DFT results

α-cristobalite SiO2(101) with 4.9 single silanols per nm², band of the O-H stretch of weakly hydrogen-bonded OH bonded to Si (the lower in wavenumber of 2 such; one mode per cell) at the reacting site before the step Hf-O-H* + ZrCl4 → Hf-O-ZrCl3* + HCl (earlier: HfCl4 binds at O-H and loses Cl as HCl, then H2O replaces the grafted group's Cl with OH, releasing HCl (three times)), 1.6 nm² cell
functional: r2SCAN+rVV10
remark: such values missed their lab check in r2SCAN+rVV10
harmonic wavenumber: 3683 cm-1
harmonic wavenumber with D in place of H: 2683 cm-1

β-Si3N4 (P63/m), Mg on Si's site next to interstitial H, charge 0, Cs symmetry, local vibrational mode: the 2nd highest of 3 found about its light atoms, a bend or wag of H across its bond to N
functional: PBEsol at r2SCAN's lattice
remark: may lie within the host's longitudinal optical band
harmonic wavenumber: 1100 cm-1

silicon (Si), (Ga_Si–C_i) defect complex, charge -1, Cs symmetry, local vibrational mode: the 2nd highest of 3
functional: HSE06 at r2SCAN's lattice
harmonic wavenumber (64-site cell, one k-point): 790 cm-1

monoclinic hafnia, (Sn_Hf–N_i) defect complex, charge +3, C1 symmetry, local vibrational mode: the 2nd highest of 2
functional: RPBE at r2SCAN's lattice
remark: its lab check passed, but had no case like this; the structure may be metastable in r2SCAN; may lie within the host's longitudinal optical band
harmonic wavenumber (96-site cell, one k-point): 845 cm-1

amorphous Al2O3 surface model (OH coverage = 7.2 nm⁻²), band of the bend of OH bonded to two Al (the 6th highest in wavenumber of 6 such; one mode per cell), computational cell 1.1 nm² in area
functional: r2SCAN+rVV10
remark: such values missed their lab check in r2SCAN+rVV10; one small patch, and a learned potential made the glass
harmonic wavenumber: 720 cm-1

monoclinic zirconium dioxide, (Hf_Zr–H_i) defect complex, charge -1, C1 symmetry, local vibrational mode: the highest of 3
functional: r2SCAN
harmonic wavenumber: 1443 cm-1
harmonic wavenumber (D in place of the defect's H): 1036 cm-1

dimerized Ge(100) slab (2×1 reconstruction, one terminal H per dimer atom), band of the skeletal bend at N bonded to two C and Hf (mixed with the torsion of CH3 bonded to C; skeletal bend at Hf bonded to Ge and three N; the 3rd highest in wavenumber of 3 such; one mode per cell) at the reacting site after the step Ge-H* + Hf(NEtMe)4 → Ge-Hf(NEtMe)3* + HNEtMe, computational cell 1.3 nm² in area
functional: PBEsol
remark: the product may have lower forms
harmonic wavenumber: 298 cm-1

gaseous WSCl⁺, triplet, cation of: chlorosulfidotungsten
functional: ωB97X-D3(BJ)
harmonic wavenumber (mode 1 of 3 in ascending order): 154 cm-1
harmonic wavenumber (mode 2 of 3 in ascending order): 470 cm-1
harmonic wavenumber (mode 3 of 3 in ascending order): 636 cm-1